DFT results

| Formula | Symmetry | System | Theory | Remark | Result | experiment |
|---|---|---|---|---|---|---|
| wurtzite AlAs | - | - | r2SCAN | - | calculated band gap 2.13 eV | AlAs (F-43m): band gap 2.16 eV (298 K) |
| hexagonal ordered Mg₀.₅Cd₀.₅C₆ | No. 191 | at 20 GPa | PBEsol | - | change in volume -23.24 % | - |
| LiH | Fm-3m | -2% uniaxial strain along [111] | PBE | - | calculated smallest direct gap 2.970 eV | - |
| Hg2SeTe | R3m | - | HSE03 | - | calculated band gap 0.00 eV | - |
| 2H-SiC | P63mc | started as wurtzite | revPBE | - | calculated band gap 2.52 eV | band gap 3.2 eV (2H) |
| rhombohedral In₅NAs₄ | No. 160 | under +6.75% shear between [0001] and [11̄00] | PBEsol | - | density of states within about 0.2 eV of the Fermi level 0.092 states/eV per atom | - |
| GeSiCSn | Cm | +0.75% biaxial strain in the (100) plane | PBE | - | longest distance from Ge to its first shell of neighbours 2.705 Å; strain normal to the (100) plane -0.356 % | - |
| cubic NiHfSi | No. 216 | at 16 GPa | PBE0 | - | calculated band gap 1.66 eV | - |
| L12 PtNi₃ | No. 221 | - | EAM (force field) | - | bulk modulus 211 GPa | - |
| Pb3STe2 | I4/mmm | +0.8% biaxial strain in the (001) plane | HSE03 | - | calculated band gap 0.68 eV | - |
| orthorhombic NiPdPtFe | No. 65 | - | EAM (force field) | - | bulk modulus 197 GPa | - |
| tetragonal Ni₄MnLiO₈ | No. 119 | - | PBE+U | - | magnetic moment 0.57 μB per atom | - |
| hexagonal Ni₁₃Sc₃B₂ | No. 191 | - | PBE | - | largest spin moment on one atom 0.320 μB | - |
| rutile SnO₂ | No. 136 | +3.6% equibiaxial strain in (001), other strain components zero | PBEsol | without LO-TO splitting | highest zone-center phonon 650 cm⁻¹ | unstrained SnO2 (rutile, P42/mnm): highest zone-centre phonon 782 cm⁻¹ (single crystal, B2g) |
| tetragonal CuNi₂Co | No. 99 | ε_biax = -2% in the (001) plane | PBE | - | volume 11.0 Å³ per atom | - |
| zinc-blende ZnS | - | - | MACE-MPA-0 (machine-learned potential) | - | formation energy -0.82 eV per atom | formation enthalpy -202.9 kJ/mol (sphalerite, 298 K) |